Computed values

amorphous InGaZnO4 of low density (5.24 g/cm³), O atom (bonded to 3 In; 3.52 Å from the defect) at interstitial H (charge -1; as H on metal; nearest metals In at 1.9 Å, In at 2.1 Å, Ga at 3.1 Å, Zn at 3.3 Å and Zn at 3.5 Å)
functional: r²SCAN
remark: not checked against measurements; a learned potential made the glass; usually not the lowest form at this charge; without the cell's charged background, about 0.2 eV higher per unit of positive charge; with the core hole its sign may differ
initial-state O 1s core-level shift (CLS) from the mean O binding energy in the defect-free film: -0.46 eV
initial-state contribution to the O 1s binding energy shift, referenced to the same atom with no defect present: -0.08 eV